First-principles data

ZnAu3La2 (Fmmm) / r2SCAN meta-GGA / absorption cross section per unit volume of a small sphere in water from 400 to 700 nm: 35 μm²/μm³ / absorption cross section per unit volume of a small sphere in water from 700 to 1350 nm: 4.0 μm²/μm³